Relaxed structures from a DFT study of a Si vacancy near the interface of pseudomorphic Ge on Si(001)

They can include metastable forms and reference structures, such as a clean host or a free molecule. Learned potentials proposed many of the starting structures, and made any amorphous part.

A periodic cell (Ge120Si119, charge -2), relaxed in r2SCAN:
239
Lattice="12.174 0 0 0 12.174 0 0 0 33.8162" pbc="T T T"
Ge 7.909 0.615 0.708
Ge 11.561 1.832 0.707
Ge 3.041 3.05 0.708
Ge 6.692 4.268 0.708
Ge 10.343 5.486 0.708
Ge 1.822 6.704 0.708
Ge 5.475 7.921 0.708
Ge 9.126 9.137 0.707
Ge 0.605 10.355 0.707
Ge 4.257 11.572 0.707
Ge 12.169 0.007 2.175
Ge 3.648 1.224 2.175
Ge 7.301 2.442 2.174
Ge 10.952 3.659 2.173
Ge 2.432 4.877 2.173
Ge 6.083 6.095 2.174
Ge 9.735 7.312 2.174
Ge 1.214 8.53 2.175
Ge 4.866 9.748 2.175
Ge 8.517 10.963 2.175
Ge 1.822 0.616 3.634
Ge 5.475 1.833 3.634
Ge 9.126 3.051 3.634
Ge 0.605 4.269 3.632
Ge 4.257 5.486 3.634
Ge 7.909 6.704 3.634
Ge 11.561 7.922 3.634
Ge 3.041 9.139 3.635
Ge 6.691 10.356 3.637
Ge 10.343 11.572 3.635
Ge 6.084 0.009 5.101
Ge 9.733 1.224 5.098
Ge 1.212 2.443 5.095
Ge 4.865 3.659 5.096
Ge 8.518 4.879 5.096
Ge 12.172 6.095 5.095
Ge 3.65 7.313 5.098
Ge 7.3 8.529 5.1
Ge 10.952 9.747 5.099
Ge 2.431 10.965 5.099
Ge 7.909 0.62 6.565
Ge 11.56 1.832 6.558
Ge 3.037 3.052 6.556
Ge 6.691 4.27 6.557
Ge 10.346 5.487 6.556
Ge 1.823 6.707 6.557
Ge 5.475 7.919 6.564
Ge 9.126 9.139 6.561
Ge 0.605 10.356 6.56
Ge 4.257 11.574 6.561
Ge 12.17 0.009 8.024
Ge 3.645 1.228 8.022
Ge 7.302 2.451 8.027
Ge 10.951 3.66 8.018
Ge 2.432 4.879 8.017
Ge 6.082 6.089 8.027
Ge 9.739 7.312 8.021
Ge 1.213 8.53 8.024
Ge 4.866 9.747 8.025
Ge 8.518 10.966 8.025
Ge 1.823 0.614 9.487
Ge 5.471 1.84 9.482
Ge 9.129 3.063 9.49
Ge 0.605 4.27 9.474
Ge 4.254 5.478 9.489
Ge 7.914 6.7 9.482
Ge 11.561 7.926 9.487
Ge 3.039 9.14 9.487
Ge 6.692 10.357 9.489
Ge 10.345 11.574 9.487
Ge 6.078 0.014 10.944
Ge 9.737 1.233 10.944
Ge 1.213 2.449 10.939
Ge 12.17 6.091 10.94
Ge 3.647 7.307 10.944
Ge 7.308 8.525 10.944
Ge 4.854 3.651 10.962
Ge 8.531 4.891 10.965
Ge 10.96 9.754 10.955
Ge 2.424 10.96 10.954
Ge 7.907 0.622 12.402
Ge 11.563 1.848 12.4
Ge 3.028 3.02 12.43
Ge 6.692 4.27 12.409
Ge 10.357 5.523 12.433
Ge 1.819 6.693 12.401
Ge 5.479 7.916 12.4
Ge 9.128 9.143 12.412
Ge 0.605 10.357 12.431
Ge 4.257 11.57 12.411
Ge 12.158 0.033 13.872
Ge 3.589 1.172 13.91
Ge 7.283 2.438 13.87
Ge 10.954 3.673 13.869
Ge 2.43 4.868 13.869
Ge 6.101 6.103 13.871
Ge 9.799 7.372 13.916
Ge 1.226 8.508 13.874
Ge 4.871 9.738 13.861
Ge 8.518 10.975 13.864
Ge 5.445 1.806 15.321
Ge 9.115 3.058 15.32
Ge 0.605 4.27 15.344
Ge 4.268 5.482 15.322
Ge 7.94 6.733 15.322
Ge 3.041 9.173 15.33
Ge 6.694 10.356 15.319
Ge 10.349 11.54 15.334
Ge 1.793 0.467 15.421
Ge 11.595 8.081 15.432
Ge 9.701 1.215 16.761
Ge 1.171 2.387 16.782
Ge 4.851 3.643 16.777
Ge 8.533 4.896 16.777
Ge 0.039 6.152 16.783
Ge 3.681 7.325 16.764
Ge 7.415 8.579 16.793
Ge 5.97 12.133 16.792
Ge 11.362 10.051 16.99
Ge 2.03 10.675 16.969
Si 4.069 11.485 18.147
Si 7.854 0.59 18.16
Si 11.54 1.732 18.216
Si 3.006 3.038 18.17
Si 6.692 4.268 18.163
Si 10.378 5.498 18.17
Si 1.842 6.805 18.22
Si 5.53 7.945 18.161
Si 9.316 9.225 18.151
Si 1.244 8.794 19.381
Si 12.129 11.912 19.373
Si 3.584 1.179 19.506
Si 7.278 2.429 19.513
Si 10.956 3.633 19.5
Si 2.427 4.902 19.5
Si 6.105 6.106 19.514
Si 9.799 7.355 19.509
Si 4.851 9.741 19.529
Si 8.527 10.966 19.53
Si 1.715 0.542 20.795
Si 11.667 7.984 20.802
Si 5.436 1.81 20.853
Si 9.12 3.047 20.865
Si 0.605 4.266 20.866
Si 4.263 5.486 20.865
Si 7.947 6.723 20.855
Si 3.023 9.1 20.873
Si 6.689 10.354 20.864
Si 10.357 11.603 20.873
Si 6.077 0.004 22.227
Si 9.726 1.229 22.238
Si 1.201 2.401 22.188
Si 4.858 3.648 22.217
Si 8.525 4.884 22.218
Si 0.007 6.127 22.193
Si 3.658 7.303 22.239
Si 7.304 8.53 22.227
Si 10.955 9.749 22.207
Si 2.427 10.956 22.205
Si 7.901 0.621 23.591
Si 11.56 1.837 23.584
Si 3.021 3.034 23.565
Si 6.691 4.266 23.574
Si 10.361 5.496 23.568
Si 1.823 6.695 23.584
Si 5.482 7.911 23.592
Si 9.138 9.136 23.578
Si 0.604 10.353 23.576
Si 4.243 11.571 23.577
Si 12.17 0.005 24.941
Si 3.646 1.223 24.942
Si 7.295 2.446 24.949
Si 10.956 3.667 24.939
Si 2.427 4.864 24.938
Si 6.088 6.086 24.95
Si 9.736 7.309 24.942
Si 1.213 8.527 24.941
Si 4.864 9.746 24.941
Si 8.519 10.961 24.941
Si 1.82 0.615 26.305
Si 5.468 1.837 26.308
Si 9.13 3.053 26.303
Si 0.605 4.266 26.308
Si 4.253 5.478 26.302
Si 7.915 6.695 26.309
Si 11.563 7.918 26.305
Si 3.039 9.135 26.305
Si 6.691 10.354 26.303
Si 10.345 11.572 26.305
Si 6.083 0.007 27.666
Si 9.735 1.225 27.666
Si 1.212 2.439 27.67
Si 4.862 3.659 27.673
Si 8.522 4.873 27.674
Si 12.172 6.093 27.67
Si 3.648 7.308 27.665
Si 7.3 8.526 27.666
Si 10.952 9.744 27.668
Si 2.431 10.962 27.667
Si 7.909 0.616 29.03
Si 11.56 1.832 29.032
Si 3.037 3.05 29.035
Si 6.692 4.266 29.032
Si 10.347 5.483 29.035
Si 1.823 6.702 29.032
Si 5.474 7.917 29.029
Si 9.126 9.136 29.03
Si 0.605 10.354 29.03
Si 4.257 11.571 29.03
Si 12.17 0.005 30.394
Si 3.648 1.223 30.395
Si 7.301 2.44 30.395
Si 10.954 3.657 30.397
Si 2.43 4.876 30.397
Si 6.084 6.093 30.395
Si 9.736 7.311 30.395
Si 1.214 8.528 30.394
Si 4.866 9.745 30.392
Si 8.518 10.963 30.393
Si 1.822 0.615 31.758
Si 5.475 1.832 31.759
Si 9.126 3.05 31.759
Si 0.605 4.267 31.761
Si 4.257 5.485 31.759
Si 7.909 6.702 31.758
Si 11.562 7.92 31.758
Si 3.04 9.137 31.758
Si 6.692 10.354 31.757
Si 10.344 11.571 31.758
Si 6.083 0.006 33.117
Si 9.735 1.223 33.117
Si 1.214 2.44 33.118
Si 4.866 3.658 33.117
Si 8.518 4.876 33.117
Si 12.17 6.094 33.118
Si 3.649 7.312 33.117
Si 7.301 8.528 33.116
Si 10.953 9.746 33.117
Si 2.431 10.963 33.117

A periodic cell (Ge120Si119, charge -2), relaxed in r2SCAN:
239
Lattice="12.174 0 0 0 12.174 0 0 0 33.8162" pbc="T T T"
Ge 7.903 0.613 0.706
Ge 11.555 1.83 0.705
Ge 3.033 3.048 0.706
Ge 6.686 4.266 0.706
Ge 10.337 5.484 0.706
Ge 1.816 6.701 0.707
Ge 5.468 7.918 0.707
Ge 9.12 9.135 0.707
Ge 0.599 10.353 0.706
Ge 4.25 11.568 0.707
Ge 12.162 0.004 2.173
Ge 3.64 1.221 2.172
Ge 7.293 2.438 2.172
Ge 10.946 3.656 2.17
Ge 2.424 4.874 2.172
Ge 6.076 6.091 2.172
Ge 9.729 7.309 2.174
Ge 1.206 8.526 2.174
Ge 4.857 9.742 2.175
Ge 8.509 10.96 2.173
Ge 1.814 0.611 3.631
Ge 5.467 1.828 3.631
Ge 9.121 3.046 3.63
Ge 0.596 4.264 3.631
Ge 4.25 5.482 3.632
Ge 7.902 6.699 3.632
Ge 11.555 7.917 3.634
Ge 3.032 9.132 3.636
Ge 6.684 10.35 3.634
Ge 10.335 11.567 3.632
Ge 6.074 0.003 5.096
Ge 9.726 1.219 5.094
Ge 1.203 2.437 5.093
Ge 4.858 3.654 5.091
Ge 8.513 4.871 5.093
Ge 12.164 6.089 5.095
Ge 3.639 7.303 5.098
Ge 7.292 8.523 5.096
Ge 10.944 9.742 5.097
Ge 2.422 10.96 5.096
Ge 7.9 0.611 6.558
Ge 11.552 1.824 6.555
Ge 3.03 3.047 6.551
Ge 6.686 4.258 6.551
Ge 10.338 5.482 6.556
Ge 1.813 6.692 6.563
Ge 5.466 7.913 6.557
Ge 9.118 9.131 6.558
Ge 0.597 10.349 6.558
Ge 4.247 11.569 6.558
Ge 12.159 0 8.022
Ge 3.636 1.225 8.017
Ge 7.294 2.438 8.021
Ge 10.943 3.651 8.013
Ge 2.417 4.86 8.026
Ge 6.077 6.08 8.013
Ge 9.728 7.305 8.021
Ge 1.203 8.521 8.02
Ge 4.856 9.741 8.018
Ge 8.51 10.959 8.02
Ge 1.813 0.61 9.482
Ge 5.463 1.83 9.479
Ge 9.12 3.054 9.481
Ge 0.589 4.239 9.487
Ge 4.252 5.473 9.476
Ge 7.898 6.694 9.477
Ge 11.553 7.917 9.485
Ge 3.03 9.132 9.481
Ge 6.681 10.349 9.479
Ge 10.335 11.561 9.486
Ge 6.069 0.003 10.939
Ge 9.725 1.225 10.937
Ge 12.164 6.075 10.931
Ge 3.645 7.3 10.933
Ge 7.298 8.522 10.937
Ge 2.412 10.956 10.944
Ge 1.178 2.408 10.969
Ge 4.856 3.653 10.951
Ge 8.524 4.882 10.953
Ge 10.943 9.738 10.955
Ge 7.9 0.607 12.392
Ge 3.02 3.035 12.406
Ge 6.69 4.27 12.408
Ge 10.348 5.511 12.42
Ge 1.817 6.693 12.383
Ge 5.467 7.921 12.396
Ge 9.108 9.129 12.414
Ge 0.6 10.344 12.422
Ge 4.244 11.56 12.401
Ge 11.53 1.766 12.45
Ge 3.596 1.197 13.867
Ge 7.289 2.429 13.858
Ge 10.944 3.652 13.853
Ge 2.424 4.877 13.855
Ge 6.113 6.113 13.867
Ge 9.854 7.373 13.908
Ge 1.137 8.469 13.86
Ge 4.854 9.738 13.868
Ge 8.576 10.996 13.867
Ge 12.018 12.069 13.953
Ge 1.734 0.583 15.309
Ge 5.445 1.81 15.306
Ge 9.136 2.989 15.323
Ge 0.577 4.331 15.322
Ge 4.264 5.503 15.304
Ge 7.976 6.734 15.301
Ge 2.986 9.138 15.281
Ge 6.717 10.345 15.283
Ge 11.492 8.354 15.49
Ge 10.349 11.096 15.558
Ge 9.739 1.072 16.708
Ge 12.154 6.257 16.698
Ge 1.165 2.45 16.756
Ge 4.858 3.659 16.757
Ge 8.55 4.873 16.753
Ge 3.694 7.352 16.762
Ge 7.512 8.607 16.786
Ge 2.225 10.891 16.781
Ge 6.026 12.139 16.763
Si 9.508 9.375 18.043
Si 3.017 3.04 18.147
Si 6.702 4.279 18.145
Si 10.379 5.54 18.145
Si 5.579 7.965 18.129
Ge 0.166 10.142 18.078
Si 4.146 11.526 18.134
Si 7.885 0.613 18.154
Si 11.508 1.806 18.155
Si 1.835 6.715 18.153
Si 9.779 7.425 19.437
Si 3.617 1.203 19.495
Si 7.288 2.446 19.497
Si 10.945 3.675 19.486
Si 2.432 4.878 19.494
Si 6.107 6.12 19.492
Si 1.207 8.516 19.53
Si 4.866 9.746 19.498
Si 8.537 10.967 19.5
Si 12.121 12.133 19.485
Si 1.784 0.591 20.842
Si 5.456 1.829 20.85
Si 4.266 5.497 20.847
Si 7.951 6.753 20.818
Si 6.698 10.363 20.849
Si 9.121 3.066 20.857
Si 0.599 4.266 20.858
Si 11.572 7.898 20.889
Si 3.041 9.133 20.862
Si 10.322 11.608 20.895
Si 6.082 0.011 22.216
Si 9.722 1.252 22.245
Si 1.204 2.431 22.21
Si 4.861 3.664 22.21
Si 8.522 4.909 22.198
Si 12.165 6.078 22.244
Si 3.649 7.311 22.224
Si 7.299 8.537 22.214
Si 10.95 9.752 22.22
Si 2.428 10.962 22.218
Si 7.897 0.628 23.592
Si 11.558 1.844 23.592
Si 3.031 3.052 23.572
Si 6.694 4.282 23.563
Si 10.336 5.48 23.594
Si 1.822 6.7 23.588
Si 5.477 7.92 23.581
Si 9.124 9.144 23.581
Si 0.601 10.356 23.583
Si 4.254 11.577 23.578
Si 12.167 0.009 24.945
Si 3.644 1.23 24.94
Si 7.292 2.457 24.943
Si 2.429 4.874 24.946
Si 6.082 6.095 24.943
Si 9.73 7.315 24.945
Si 1.21 8.53 24.946
Si 4.863 9.749 24.94
Si 8.512 10.969 24.945
Si 10.946 3.661 24.959
Si 1.819 0.62 26.306
Si 5.467 1.842 26.305
Si 9.118 3.05 26.313
Si 0.602 4.272 26.312
Si 4.255 5.485 26.306
Si 7.906 6.703 26.308
Si 11.557 7.922 26.307
Si 3.037 9.14 26.305
Si 6.687 10.358 26.306
Si 10.339 11.575 26.307
Si 6.078 0.012 27.666
Si 9.728 1.224 27.672
Si 1.208 2.443 27.671
Si 4.86 3.662 27.673
Si 8.514 4.878 27.673
Si 12.166 6.098 27.673
Si 3.645 7.313 27.667
Si 7.295 8.53 27.669
Si 10.948 9.748 27.669
Si 2.428 10.966 27.668
Si 7.902 0.615 29.033
Si 11.556 1.834 29.033
Si 3.034 3.052 29.034
Si 6.687 4.269 29.035
Si 10.34 5.486 29.034
Si 1.819 6.705 29.032
Si 5.469 7.921 29.032
Si 9.121 9.138 29.031
Si 0.601 10.356 29.03
Si 4.253 11.575 29.03
Si 12.165 0.007 30.394
Si 3.643 1.225 30.395
Si 7.295 2.441 30.396
Si 10.947 3.659 30.396
Si 2.425 4.878 30.396
Si 6.077 6.095 30.396
Si 9.73 7.312 30.395
Si 1.209 8.531 30.395
Si 4.86 9.747 30.393
Si 8.511 10.962 30.395
Si 1.817 0.615 31.758
Si 5.468 1.832 31.759
Si 9.121 3.049 31.759
Si 0.599 4.268 31.759
Si 4.251 5.485 31.759
Si 7.903 6.702 31.759
Si 11.556 7.92 31.758
Si 3.034 9.138 31.758
Si 6.686 10.353 31.759
Si 10.338 11.571 31.757
Si 6.076 0.005 33.117
Si 9.729 1.222 33.116
Si 1.208 2.44 33.116
Si 4.859 3.658 33.117
Si 8.511 4.876 33.116
Si 12.164 6.094 33.116
Si 3.642 7.311 33.116
Si 7.294 8.527 33.117
Si 10.946 9.745 33.117
Si 2.425 10.962 33.116

A periodic cell (Ge120Si119), relaxed in r2SCAN:
239
Lattice="12.174 0 0 0 12.174 0 0 0 33.8162" pbc="T T T"
Ge 7.916 0.602 0.709
Ge 11.569 1.819 0.71
Ge 3.046 3.037 0.71
Ge 6.698 4.254 0.709
Ge 10.351 5.471 0.709
Ge 1.828 6.689 0.71
Ge 5.48 7.906 0.709
Ge 9.133 9.123 0.709
Ge 0.611 10.34 0.71
Ge 4.263 11.558 0.71
Ge 3.654 1.21 2.172
Ge 7.306 2.428 2.172
Ge 10.96 3.646 2.173
Ge 2.438 4.863 2.174
Ge 6.089 6.08 2.173
Ge 9.742 7.297 2.173
Ge 1.219 8.514 2.174
Ge 4.871 9.731 2.173
Ge 8.525 10.949 2.172
Ge 0.003 12.167 2.172
Ge 1.829 0.602 3.63
Ge 5.48 1.82 3.628
Ge 9.133 3.037 3.628
Ge 0.612 4.254 3.63
Ge 4.263 5.473 3.631
Ge 7.915 6.689 3.629
Ge 11.567 7.905 3.631
Ge 3.045 9.123 3.63
Ge 6.698 10.34 3.628
Ge 10.351 11.557 3.628
Ge 9.742 1.211 5.085
Ge 1.22 2.427 5.09
Ge 4.873 3.646 5.089
Ge 8.524 4.862 5.089
Ge 0.004 6.079 5.092
Ge 3.654 7.299 5.092
Ge 7.307 8.515 5.089
Ge 10.958 9.732 5.089
Ge 2.437 10.95 5.09
Ge 6.088 12.167 5.085
Ge 7.915 0.602 6.541
Ge 11.567 1.82 6.547
Ge 3.047 3.038 6.548
Ge 6.699 4.254 6.549
Ge 10.35 5.469 6.548
Ge 5.481 7.909 6.548
Ge 9.132 9.123 6.549
Ge 0.609 10.34 6.548
Ge 4.264 11.558 6.547
Ge 1.828 6.689 6.552
Ge 3.658 1.211 8.005
Ge 7.308 2.423 8.004
Ge 10.955 3.643 8.01
Ge 2.437 4.861 8.011
Ge 6.087 6.081 8.007
Ge 9.744 7.297 8.007
Ge 1.221 8.517 8.011
Ge 4.876 9.735 8.01
Ge 8.523 10.955 8.005
Ge 12.172 12.167 8.005
Ge 1.828 0.602 9.457
Ge 5.489 1.81 9.466
Ge 9.13 3.031 9.47
Ge 0.607 4.255 9.468
Ge 4.265 5.468 9.469
Ge 7.916 6.689 9.464
Ge 11.566 7.91 9.469
Ge 3.05 9.123 9.468
Ge 6.701 10.348 9.47
Ge 10.342 11.569 9.466
Ge 9.739 1.214 10.944
Ge 1.215 2.421 10.92
Ge 4.879 3.634 10.921
Ge 8.511 4.859 10.924
Ge 0.005 6.085 10.928
Ge 3.653 7.294 10.928
Ge 7.321 8.519 10.924
Ge 10.952 9.745 10.921
Ge 2.442 10.958 10.919
Ge 6.093 12.165 10.944
Ge 7.915 0.602 12.414
Ge 11.572 1.828 12.397
Ge 3.053 3.006 12.367
Ge 6.692 4.249 12.398
Ge 10.341 5.474 12.379
Ge 1.829 6.69 12.395
Ge 5.491 7.904 12.379
Ge 9.14 9.129 12.398
Ge 0.604 10.373 12.366
Ge 4.26 11.551 12.396
Ge 10.967 3.667 13.848
Ge 2.457 4.829 13.815
Ge 1.201 8.551 13.815
Ge 4.865 9.712 13.847
Ge 0.003 0.003 13.863
Ge 3.654 1.202 13.864
Ge 7.308 2.438 13.875
Ge 6.086 6.088 13.852
Ge 9.746 7.29 13.852
Ge 8.523 10.94 13.874
Ge 1.829 0.602 15.335
Ge 5.469 1.844 15.331
Ge 9.159 3.046 15.322
Ge 0.63 4.298 15.305
Ge 4.23 5.519 15.307
Ge 7.916 6.689 15.32
Ge 11.602 7.861 15.307
Ge 3.029 9.082 15.304
Ge 6.673 10.333 15.321
Ge 10.363 11.535 15.33
Ge 6.069 0 16.779
Ge 9.763 1.204 16.779
Ge 1.251 2.472 16.778
Ge 4.887 3.709 16.777
Ge 8.656 4.908 16.783
Ge 0.422 6.209 16.811
Ge 3.234 7.171 16.81
Ge 7.176 8.47 16.783
Ge 10.944 9.67 16.777
Ge 2.407 10.906 16.777
Si 10.587 5.52 18.146
Si 5.245 7.858 18.145
Si 7.916 0.602 18.171
Si 11.617 1.767 18.175
Si 3.005 3.264 18.206
Si 6.758 4.301 18.167
Si 9.073 9.076 18.166
Si 0.653 10.114 18.205
Si 4.214 11.611 18.175
Si 3.616 1.325 19.506
Si 7.317 2.447 19.514
Si 11.016 3.634 19.517
Si 2.329 5.202 19.544
Si 6.052 6.104 19.519
Si 9.778 7.273 19.519
Si 1.327 8.175 19.543
Si 4.816 9.743 19.517
Si 8.515 10.931 19.514
Si 0.041 12.052 19.505
Si 1.829 0.601 20.87
Si 5.473 1.843 20.867
Si 9.154 3.048 20.863
Si 0.633 4.282 20.902
Si 4.236 5.495 20.899
Si 7.915 6.689 20.858
Si 11.595 7.881 20.899
Si 3.025 9.094 20.901
Si 6.677 10.329 20.863
Si 10.359 11.534 20.867
Si 9.753 1.207 22.217
Si 1.224 2.427 22.239
Si 4.857 3.653 22.243
Si 8.516 4.863 22.231
Si 7.315 8.514 22.231
Si 10.974 9.724 22.242
Si 2.434 10.949 22.238
Si 6.079 12.17 22.217
Si 12.148 6.066 22.286
Si 3.683 7.31 22.285
Si 7.916 0.602 23.574
Si 11.565 1.821 23.595
Si 3.044 3.03 23.606
Si 6.692 4.255 23.596
Si 10.323 5.466 23.625
Si 1.829 6.688 23.611
Si 5.508 7.911 23.625
Si 9.14 9.121 23.595
Si 0.614 10.347 23.606
Si 4.266 11.555 23.594
Si 7.306 2.422 24.949
Si 8.525 10.955 24.949
Si 3.656 1.204 24.962
Si 10.949 3.637 24.968
Si 2.435 4.859 24.967
Si 6.1 6.076 24.973
Si 9.732 7.301 24.973
Si 1.222 8.518 24.967
Si 4.883 9.74 24.968
Si 0.001 12.173 24.962
Si 1.829 0.602 26.323
Si 5.484 1.816 26.318
Si 9.125 3.028 26.325
Si 0.606 4.251 26.322
Si 4.265 5.469 26.323
Si 7.916 6.689 26.338
Si 11.567 7.908 26.323
Si 3.051 9.126 26.323
Si 6.706 10.349 26.325
Si 10.347 11.561 26.318
Si 9.738 1.207 27.687
Si 1.22 2.427 27.684
Si 4.875 3.642 27.682
Si 8.526 4.858 27.688
Si 0.001 6.08 27.683
Si 3.656 7.297 27.683
Si 7.305 8.519 27.688
Si 10.956 9.735 27.682
Si 2.438 10.95 27.684
Si 6.093 12.17 27.687
Si 11.567 1.818 29.044
Si 3.047 3.036 29.042
Si 6.698 4.252 29.046
Si 10.352 5.469 29.046
Si 1.829 6.689 29.041
Si 5.479 7.908 29.046
Si 9.133 9.125 29.046
Si 0.61 10.342 29.042
Si 4.264 11.559 29.044
Si 7.916 0.602 29.05
Si 3.655 1.211 30.405
Si 7.307 2.428 30.409
Si 10.961 3.644 30.406
Si 2.438 4.862 30.403
Si 6.09 6.08 30.404
Si 9.742 7.297 30.404
Si 1.219 8.514 30.403
Si 4.87 9.733 30.406
Si 8.524 10.949 30.409
Si 0.002 12.166 30.405
Si 1.829 0.602 31.766
Si 5.48 1.819 31.768
Si 9.134 3.037 31.768
Si 0.613 4.253 31.766
Si 4.263 5.472 31.765
Si 7.916 6.689 31.766
Si 11.568 7.906 31.765
Si 3.044 9.124 31.766
Si 6.697 10.34 31.768
Si 10.351 11.558 31.768
Si 9.742 1.211 33.123
Si 1.22 2.428 33.122
Si 4.872 3.646 33.122
Si 8.524 4.863 33.123
Si 0.003 6.08 33.121
Si 3.654 7.298 33.121
Si 7.306 8.514 33.123
Si 10.96 9.731 33.122
Si 2.437 10.949 33.122
Si 6.089 12.167 33.123
